| formula | symmetry | functional | result |
|---|---|---|---|
| CaCuAuP | No. 129 | r²SCAN | shortest Cu–P bond length 2.37 Å; shortest Au–Au distance 2.72 Å; shortest Ca–P bond length 2.94 Å |
| CdH2I2 | No. 140 | r2SCAN+rVV10 | shortest H–H distance 0.75 Å; shortest Cd–I bond length 2.82 Å |
| Na3CeTi2Se6 | No. 12 | r²SCAN | shortest Ti–Se bond length 2.63 Å; shortest Na–Se bond length 2.86 Å; shortest Ce–Se bond length 2.91 Å |
| BiSn3Se6 | P21/m | r2SCAN+rVV10 | shortest Sn–Se bond length 2.70 Å; shortest Bi–Se bond length 2.81 Å |
| Y2Ir2Si | No. 15 | r²SCAN | shortest Ir–Si bond length 2.44 Å; shortest Y–Ir bond length 2.94 Å |
| CaAgAs | No. 62 | r²SCAN | shortest Ag–As bond length 2.75 Å; shortest Ca–As bond length 2.99 Å |
| Tl2RuF6 | C2/m | r²SCAN | shortest Ru–F bond length 1.89 Å; shortest Tl–F bond length 2.94 Å |
| Ti5Ru6Sn | Immm | r²SCAN | shortest Ti–Ru bond length 2.64 Å; shortest Ru–Sn bond length 2.71 Å |
| Au4Zn2AlSn | No. 166 | r²SCAN | shortest Au–Zn bond length 2.64 Å; shortest Au–Al bond length 2.68 Å; shortest Au–Sn bond length 2.98 Å |
| Cs4La3PaSe8 | No. 166 | r2SCAN+rVV10 | shortest Pa–Se bond length 2.94 Å; shortest La–Se bond length 3.02 Å; shortest Cs–Se bond length 3.59 Å |
| K2SCl6 | No. 225 | r2SCAN+rVV10 | shortest S–Cl bond length 2.32 Å; shortest K–Cl bond length 3.40 Å |
| Ti6PtC4 | Cmcm | r²SCAN | shortest Ti–C bond length 2.07 Å; shortest Ti–Pt bond length 2.50 Å |
| Rb2NaZrOF5 | No. 107 | r²SCAN | shortest Zr–O bond length 1.85 Å; shortest Zr–F bond length 2.07 Å; shortest Na–F bond length 2.28 Å; shortest Rb–F bond length 3.01 Å |
| Dy3TmS6 | No. 148 | r2SCAN+rVV10 | shortest Tm–S bond length 2.63 Å; shortest Dy–S bond length 2.69 Å |
| Sr2PtGa | P21/m | r²SCAN | shortest Pt–Ga bond length 2.51 Å; shortest Sr–Ga bond length 3.21 Å; shortest Sr–Pt bond length 3.21 Å |
| La4In3Ga | Pmm2 | r²SCAN | shortest In–Ga bond length 2.83 Å; shortest In–In distance 2.93 Å; shortest La–Ga bond length 3.29 Å; shortest La–In bond length 3.36 Å |
| RbGaBiH | No. 156 | r2SCAN+rVV10 | shortest Ga–H bond length 1.63 Å; shortest Rb–H bond length 2.72 Å; shortest Ga–Bi bond length 2.77 Å |
| Y3NbFe8 | No. 160 | r²SCAN | shortest Fe–Fe distance 2.52 Å; shortest Nb–Fe bond length 2.93 Å; shortest Y–Fe bond length 2.94 Å |
| ZrMn2Al5 | No. 139 | r²SCAN | shortest Mn–Al bond length 2.56 Å; shortest Zr–Al bond length 2.81 Å |
| SrAg3Ge | No. 107 | r²SCAN | shortest Ag–Ge bond length 2.55 Å; shortest Sr–Ag bond length 3.38 Å |
| UMn4Al8 | I4/mmm | r²SCAN | shortest Mn–Al bond length 2.57 Å; shortest U–Al bond length 3.03 Å |
| NbPt6Cu5 | No. 65 | r²SCAN | shortest Pt–Cu bond length 2.65 Å; shortest Nb–Pt bond length 2.66 Å |
| Nb12IrSn3 | No. 47 | r²SCAN | shortest Nb–Nb distance 2.46 Å; shortest Nb–Ir bond length 2.87 Å; shortest Nb–Sn bond length 2.91 Å |
| CsBiPdF6 | Cm | r²SCAN | shortest Pd–F bond length 1.95 Å; shortest Bi–F bond length 2.07 Å; shortest Cs–F bond length 2.90 Å |